First-principles data

Calculations on the (110) surface of YbPb [P4/mmm] (5.0 Å film) with r2SCAN yield an average nearest-neighbor distance of 3.263 Å, a vertical distance between the film's topmost and bottommost nuclei of 2.558 Å and a min. internuclear distance of 3.263 Å.